Calculated properties

Crystal	Space group	Case	Functional	Young's modulus E in the linear elastic regime [GPa]
Si$_{3}$N$_{4}$	#159	α-Si$_{3}$N$_{4}$ prototype, [10-10] tension, other five stress components relaxed	r2SCAN	369
Ga$_{2}$O$_{3}$	#12	β-Ga₂O₃-type cell with a longest and b shortest, β = 104°, compressive strain applied along [001], otherwise stress-free	r2SCAN	251